Simulation summary

| crystal | symmetry | system | method | remark | result |
|---|---|---|---|---|---|
| Pb2SeTe | Pmm2 | - | GFN1-xTB (tight binding) | without LO-TO splitting | top zone-centre optical mode 140 cm⁻¹ |
| RbSnSb | R3m, rhombohedral | - | PET-MAD-S 1.6 (machine-learned potential) | - | E_form -0.45 eV atom⁻¹ |
| Pt5Ga | Cmmm, orthorhombic | - | GAM | - | E_form -0.36 eV atom⁻¹ |
| BaGa3In | I4mm, tetragonal | - | OFR2 | - | electronic density of states near the Fermi level (within about 0.2 eV) 0.327 states/eV per atom |
| Nb3Ru4Cu | I4/mmm | -1.2% biaxial strain in the (001) plane | SevenNet-l3i5 (machine-learned potential) | without LO-TO splitting | top zone-centre optical mode 222 cm⁻¹ |
| Pb2Zn2Se3Te | Cm, monoclinic | - | DFT-PBEsol | - | calculated VBM–CBM gap 0.65 eV |
| PdCu2 | C2/m | -1.2% uniaxial strain along [100] | MACE-MPA-0 (machine-learned potential) | - | V/N 13.2 Å³ per atom |
| In3GaO6 | R3 | - | MACE-MPA-0 (machine-learned potential) | without LO-TO splitting | top zone-centre optical mode 585 cm⁻¹ |
| CdHgZn3Te5 | R3m, rhombohedral | - | DFT-PBEsol | doubtful | average lattice thermal conductivity at room temperature 2.589 W/(m·K); average κL at room temperature (isotopically pure) 2.630 W/(m·K) |
| NbIr | P4/mmm, tetragonal | - | DFT-r2SCAN | - | min. optical phonon freq. at Γ (imag. as negative) 146.0 cm⁻¹ |
| Rh3PdGa2 | P2/m, monoclinic | - | PBEsol+DMFT | - | largest paramagnetic-state d-shell local moment at long times 0.103 Bohr magnetons; maximum equal-time d-shell moment 1.219 Bohr magnetons; mass enhancement m*/m 1.182 |
| YAuGe | P63mc, hexagonal | - | MACE-MPA-0 (machine-learned potential) | without LO-TO splitting | top zone-centre optical mode 188 cm⁻¹ |